Compound  Space group  System  expt.  Theory  Remark  Result
BiCdO2I  P4mm, tetragonal  -  -  r2SCAN+D4  -  bulk modulus 57 GPa
Co2GaGe  P21, monoclinic  -  -  r²SCAN  -  volume 12.1 Å³/atom
AgVP2S6  P2/c, monoclinic  -  -  r2SCAN+rVV10  -  density 3.35 g/cm³; energy above competing phases -16 meV/atom; cohesive energy 3.90 eV/atom
PtGeS  Pca21  -  -  r²SCAN  -  volume 17.1 Å³/atom
HgTiO3 (mercury titanate)  P21/c, monoclinic  -  -  HSE06  -  calculated least direct gap 3.55 eV; calculated band gap with spin-orbit coupling 3.54 eV
Au (gold)  Pm-3n, cubic  -  Au (Fm-3m): density 19.32 g/cm³ (cast), cohesive energy 3.8 eV per atom (heat of sublimation)  r2SCAN+rVV10  -  density 18.33 g/cm³; energy above competing phases 137 meV/atom; cohesive energy 3.68 eV/atom; states at Fermi level 0.27 per eV per atom
Cu2Mg10Zn13Te24  Pm, monoclinic  -  -  r²SCAN  -  shear modulus 19 GPa; Young's modulus 51 GPa
Yb2ScTaO6  P-1, triclinic  -  -  r²SCAN  -  formation energy -3.44 eV/atom
Mg6Cd6Sn12BiP23  P1, triclinic  (101) surface  -  r²SCAN  may be polar  surface energy 0.74 J/m2
CsPb  I41/acd, tetragonal  (213) surface  -  r2SCAN+rVV10  -  surface energy 0.35 J/m2
ordered Ge0.5Si2.5N4  P-1, triclinic  -  -  r²SCAN  -  magnetic moment 0.00 μB/atom
Cu2CdGeSe3S  Cm  -  -  r2SCAN+rVV10  -  volume 21.9 Å³/atom
Ni3Ru2Al6  P-3m1, trigonal  -  -  r²SCAN  -  bulk modulus 172 GPa
Ba2BeSb2  Ibam  -  -  r2SCAN+rVV10  -  calculated band gap 0.66 eV
TlVO3 (thallium metavanadate)  P21/m, monoclinic  -  -  r2SCAN+U+rVV10  -  shear modulus 22 GPa; Young's modulus 55 GPa
Ba24Sb7(BO3)8Cl  Cm, monoclinic  -  -  HSEsol  -  formation energy -2.46 eV/atom
Sr2Nb3Ru8Sn5  I4/mmm, tetragonal  -  -  r2SCAN+rVV10  -  density 8.97 g/cm³; energy above competing phases -12 meV/atom; cohesive energy 5.71 eV/atom; states at Fermi level 0.29 per eV per atom
Na2Ti4O9 (sodium tetratitanate)  C2/m, monoclinic  -  -  GGA-PBEsol  -  bulk modulus 127 GPa
Li2Ti3Si3C  P63/mcm, hexagonal  -  -  r²SCAN  -  magnetic moment 0.00 μB/atom
Ni2O3 (nickel sesquioxide)  R-3c, rhombohedral  -  Ni2O3 (phase not stated): density 4.83 g/cm³  r²SCAN  -  density 6.17 g/cm³; cohesive energy 4.63 eV/atom; states at Fermi level 0.32 per eV per atom
Ag4Hg3Sn2Se9  P1, triclinic  -  -  r2SCAN+rVV10  -  bulk modulus 35 GPa
Y4Al4O11  P1, triclinic  (010) surface  -  r²SCAN  -  surface energy 1.59 J/m2
YRhGe2  Cmcm  (131) surface  -  r²SCAN  -  adsorption energy of whole H2 in r2SCAN -0.21 eV
Na2SrTh2Mg4P4N2S  I4/mmm  -  -  r2SCAN+rVV10  -  magnetic moment 0.00 μB/atom
MgBe3S4  P63mc, hexagonal  -  -  HSE06  -  volume 16.2 Å³/atom
ordered Sc2Se0.5S2.5  C2/m, monoclinic  -  -  HSE06  -  calculated least direct gap 0.99 eV; calculated band gap with spin-orbit coupling 0.95 eV
ordered LaTa1.5Nb1.5O9  P-6, hexagonal  -  -  r²SCAN  -  magnetic moment 0.00 μB/atom
Zr3O3N2  P-1  -  -  GGA-PBEsol  -  shear modulus 66 GPa; Young's modulus 176 GPa
Ca3CdO4  Cmmm, orthorhombic  -  -  HSE06 with spin-orbit coupling where it matters, over all directions  -  electron effective mass 0.37 m_e
MnAu3Sn4  P3m1, trigonal  -  -  r²SCAN  -  bulk modulus 75 GPa
Ta10Te5Se14  R3, rhombohedral  -  -  r2SCAN+rVV10  -  formation energy -0.79 eV/atom
Sc3SiSe2  C2/c, monoclinic  -  -  r2SCAN+rVV10  -  volume 20.3 Å³/atom